First-principles data

At the r2SCAN level, an O atom (bonded to 3 Ga; 3.20 Å from the defect) at an O vacancy (charge +2; the missing O was bonded to 1 In, 1 Ga and 1 Zn; nearest metals Zn at 2.2 Å, In at 2.4 Å, Ga at 2.7 Å, Ga at 3.2 Å and Ga at 3.8 Å) in amorphous phase of In-Ga-Zn-O with 1:4:1 cation stoichiometry (remark: not checked against measurements; a learned potential made the glass; without the cell's charged background, about 0.2 eV higher per unit of positive charge; with the core hole its sign may differ) shows an initial-state contribution to the O 1s binding energy shift from the average over O atoms in the defect-free film of -0.05 eV and a defect-induced initial-state shift in the O 1s binding energy of the same atom of -0.04 eV.
At the rev-vdW-DF2 level, the band of the Ga-O stretch of OH bonded to Ga and Hf (mixed with the Hf-O stretch of OH bonded to Ga and Hf; one mode per cell) at the reacting site after the step O-HfCl3* + H2O → O-HfCl2(OH)* + HCl (earlier: HfCl4 binds at O-H and loses Cl as HCl) on amorphous InGaZnO4 slab bearing 6.9 OH per square nanometer of surface (1.2 nm² supercell) (remark: not checked against measurements; one small patch, and a learned potential made the glass; other bonds also changed, which the equation doesn't show; the product may have lower forms; less sure, as it couples to atoms that were held) shows an infrared intensity per cell for polarization perpendicular to the surface of 0.2 km/mol.
At the HISS + one-dimensional multiphonon theory with HSE06 coupling level, C on Si's site next to Ti on Si's site in beta-Si3N4 [P63/m] (net spin 0 μB at charge 0 and 1 μB at charge -1, in a metastable form at charge -1) (remark: such values missed their lab check badly, and real capture can be far faster) shows an electron capture cross-section σn at 300 K via direct multiphonon emission, defect charge q = 0 before capture of 7.3e-22 cm².
At the HSE06 level, Mg substituting for Al adjacent to Ga substituting for Al in theta-Al2O3 [C2/m] (charge 0, spin 1/2, on the Al site with 4 O at a mean 1.77 Å and the Al site with 6 O at a mean 1.93 Å, about C1 symmetry, nucleus: Al with 4 O at 1.73 to 1.82 Å, 1.82 Å from the atom with the most spin) (remark: HSE06, which gave the structure, may spread the hole too far; the isotropic part lacks core polarization) shows an isotropic ²⁷Al HFCC of -22.3 MHz and a b(²⁷Al) = (A∥ − A_iso)/2 of 1.25 MHz.
According to r2SCAN, Si substituting for Ga adjacent to N substituting for As in zinc-blende GaAs [F-43m] (charge -1, Cs symmetry, local vibrational mode: the 3rd highest of 5) has a mode frequency (harmonic) of 334 cm-1, a harmonic frequency calculated in the 64-atom host supercell with one k-point of 342 cm-1, a ν̃_harm (¹⁴N → ¹⁵N at the defect's N) of 332 cm-1 and a harmonic vibrational frequency with silicon-30 substituted for the defect's silicon-28 atom of 329 cm-1.
At the r2SCAN level, a Si antisite on the Hf site adjacent to a Si antisite on the Hf site in zircon-type HfSiO4 (in the q = 0 charge state) (remark: such values missed their lab check; the frozen core may make Si's shifts 10 to 20% too large) shows an initial-state EB(defective) − EB(pristine) for Si 2p, averaged over 2 atoms 2.1 Å from the defect center of 1.98 eV.
According to rev-vdW-DF2//r²SCAN+rVV10, the etch step (*O)SiF3 + HCl(g) + NH3(g) → *OH + NH3(g) + SiClF3(g) (HCl breaking the last Si-O back bond, with NH3 as the proton's relay; once the site has reacted with 2 HF) on amorphous SiO2 with 4.1 OH per nm² (at the Si that starts bonded to F at 1.56, F at 1.57, F at 1.57 and O at 1.60 Å, whose 1.60 Å bond breaks, 1.45 nm² cell) (remark: not checked against measurements; one patch of a glass that a learned potential made; one site of one small amorphous model; the surface is metastable, as it has a lower form) has an energy of reaction for infinitely separated reactants and products of 0.25 eV.
According to rev-vdW-DF2, the reaction Ir(MeCp)(cod)* → Ir(cod)* + (MeCp)* on Ir(111) precovered with 7.4 O per nm² (1.61 nm² cell, cod: 1,5-cyclooctadiene) (remark: this method missed its lab check on clean surfaces' barriers; includes a transfer of charge that depends on the cell, and is probably overstated; DFT didn't follow the whole path) has an Ea from the adsorbed reactant of 1.43 eV.
According to r²SCAN+rVV10, the removal of one surface atom as SiBr2(g) on initially bare Si(111), with adatoms and rest atoms (2×2), after adsorbing 7.8 HBr per nm² (1.53 nm² cell) (remark: not checked against measurements; a rebuilt layer, which a real surface needn't reach; an upper bound) has a ΔE_rem (minimum over sites found, any ligands supplied by the surface) of 1.59 eV.
At the HSE06 ΔSCF level, an O atom (bonded to 1 O at 1.45 Å, 1 Al at 1.98 Å and 1 Zr at 2.07 Å; bonded to the added Al; 1.6 Å into the orthorhombic Hf0.5Zr0.5O2 from the interface) at an O vacancy with 2 Al in place of Hf and Zr beside it (charge +2; 1.2 Å into the orthorhombic Hf0.5Zr0.5O2 from the interface) in a stack of orthorhombic-phase (100) Hf0.5Zr0.5O2 on top of a-SiO2 (remark: atoms' shifts narrowly missed their lab check; one small model of the interface; the alloy is an ordered stand-in) shows an EB(O 1s, with defect) − EB(O 1s, same atom without defect) of 3.64 eV.
According to HSE06 ΔSCF on r²SCAN+rVV10 geometries, an O atom (bonded to H and P; donating an H bond to O; O-P 1.57 Å) of intact adsorbed BuPO3H2 on hydroxylated anatase TiO2(001) surface (4.7 terminal OH/nm²) (adsorbate coverage of 0.78 per nm²) (remark: its lab check passed, but had no case like this; the real surface's full reconstruction is left out) has an O 1s binding energy (referenced to the vacuum level of the adsorbate-free surface, calibrated to one measured line) of 538.55 eV and an O 1s core-level shift with respect to the substrate line of 2.79 eV.
According to ωB97X-D3(BJ), the first-order saddle point along the gas-phase abstraction path from SiH2I2 + SiCl3 to SiH2I + SiCl3I (doublet pathway) has a breaking Si–I bond length of 2.65 Å, a Mayer bond order of the scissile silicon–iodine bond of 0.70, a forming Si–I bond length of 2.62 Å and a forming-bond Si-I Mayer BO of 0.79.